According to PBE+D3(BJ), ordered GaSe0.5S0.5 in P3m1 (+2% [1-100] uniaxial strain) has a harmonic average of the effective mass of holes over crystal directions of 0.285 m0, an E_strain of 2.439 meV/atom and an applied uniaxial stress (σ > 0 for tension) of 1.797 GPa.
At the PBE+D3(BJ) level, InGaAl2Sb4 in P-4m2 (-1% [110] uniaxial strain) (remark: doubtful: the gap is so narrow that the bands may be inverted) shows a harmonic average of the effective mass of holes over crystal directions of 0.057 m0.
At the PBE+D3(BJ) level, Cd2SeSO8 in Amm2 (+1.6% biaxial strain in the (001) plane, other dimensions held) shows a harmonic average of the effective mass of holes over crystal directions of 1.883 m0, an E_strain of 3.540 meV/atom and a ⟨σ∥⟩ (tension positive) of 2.377 GPa.
According to PBE, RbLiSO in P3m1 has a harmonic average of the effective mass of holes over crystal directions of 2.650 m0.
According to PBE, Ruddlesden-Popper Sr2SnO4 in I4/mmm (+2.4% biaxial strain in the (100) plane, other dimensions held) has a harmonic average of the effective mass of holes over crystal directions of 1.453 m0, an E_strain of 13.86 meV/atom and a ⟨σ∥⟩ (tension positive) of 5.554 GPa.
According to PBE+D3(BJ), InGa3Se2S2 in P3m1 (+2% [11-20] uniaxial strain) has a harmonic average of the effective mass of holes over crystal directions of 0.267 m0, an E_strain of 2.240 meV/atom and an applied uniaxial stress (σ > 0 for tension) of 1.522 GPa.
At the LDA level, RuO4 in C2/c (biaxial ε∥ = +0.75%, (100) plane) (remark: doubtful) shows a harmonic average of the effective mass of holes over crystal directions of 1.841 m0.
At the LDA level, PCl3 in P63 (remark: doubtful) shows a harmonic average of the effective mass of holes over crystal directions of 2.596 m0.
According to revPBE+D3(BJ), rhombohedral Al4C3 has a harmonic average of the effective mass of holes over crystal directions of 0.755 m0.
According to PBE, Pb2ZrSnO6 in Pm (lattice parameters set to Pb2ZrTiO6 values) has a harmonic average of the effective mass of holes over crystal directions of 0.607 m0.
At the PBEsol level, cubic KTaO3 (biaxial ε∥ = +1.6%, (111) plane) (remark: doubtful) shows a harmonic average of the effective mass of holes over crystal directions of 1.490 m0.
At the optB88-vdW level, CuAlCl4 in P2/m (remark: doubtful) shows a harmonic average of the effective mass of holes over crystal directions of 4.787 m0.
According to PBE+D3(BJ), InGaZnO4 in R3m has a harmonic average of the effective mass of holes over crystal directions of 1.096 m0.
According to PBEsol, CdZn2S3 in P3m1 (under biaxial strain of +1.6% in the (0001) plane, other dimensions fixed) has a harmonic average of the effective mass of holes over crystal directions of 0.434 m0, an E_strain of 4.569 meV/atom and a ⟨σ∥⟩ (tension positive) of 2.381 GPa.
According to PBEsol, ordered Sn0.5Ge2.5N4 in Pm (remark: doubtful) has a harmonic average of the effective mass of holes over crystal directions of 4.344 m0.
According to PBE+D3(BJ), InGa7Te3Se5 in P3m1 (shear strain of +1.12% between the [11-20] and [0001] directions) (remark: doubtful: the gap is so narrow that the bands may be inverted) has a harmonic average of the effective mass of holes over crystal directions of 0.108 m0.
According to PBEsol, Hg6Si2O7 in C2/m (+1% uniaxial strain along [010]) has a harmonic average of the effective mass of holes over crystal directions of 0.726 m0.
At the PBEsol level, LiF in Fm-3m (+0.8% [001] uniaxial strain) (remark: doubtful) shows a harmonic average of the effective mass of holes over crystal directions of 2.586 m0.
According to revPBE, ZrGeSi2O8 in C2 (remark: doubtful) has a harmonic average of the effective mass of holes over crystal directions of 3.191 m0.
According to PBE, GeSi2N4 in Pm (biaxial ε∥ = +2%, (001) plane) has a harmonic average of the effective mass of holes over crystal directions of 1.141 m0 and a ⟨σ∥⟩ (tension positive) of 7.681 GPa.
According to r2SCAN, In3GaSe2S2 in P3m1 has a harmonic average of the effective mass of holes over crystal directions of 0.296 m0.
At the PBEsol level, ordered Sn0.75Si0.25O2 in C2/m (biaxial ε∥ = -0.5%, (001) plane) shows a harmonic average of the effective mass of holes over crystal directions of 1.508 m0, an E_strain of 0.599 meV/atom and a ⟨σ∥⟩ (tension positive) of -1.534 GPa.
At the GFN1-xTB (tight binding) level, zincblende Si0.5Ge0.5 (+1% [111] uniaxial strain) shows a harmonic average of the effective mass of holes over crystal directions of 0.207 m0, an E_strain of 0.778 meV/atom and an applied uniaxial stress (σ > 0 for tension) of 1.177 GPa.
At the rev-vdW-DF2 level, PbGeO2 in P4mm shows a harmonic average of the effective mass of holes over crystal directions of 1.267 m0, a GH of 19.59 GPa, an E_VRH of 50.92 GPa, a C11 of 86.59 GPa and a C12 of 82.36 GPa.